DFT results

Compound  Space group  System  Method  Remark  IP [eV]
ordered Ge₀.₅Si₀.₅O₂  I4₁md  (110) facet, film thickness 4.3 Å  RPBE  -  8.44
ordered Sn₀.₅Ge₀.₅Se  -  atomically thin sheet  DFT-PBE  doubtful  4.33
HfZrSSe₃  Pm  atomically thin sheet, 2L  PBE+D3(BJ)  -  5.62
BaCuP  P6₃/mmc  (11-20) facet, film thickness 6.1 Å  DFT-PBE  -  2.77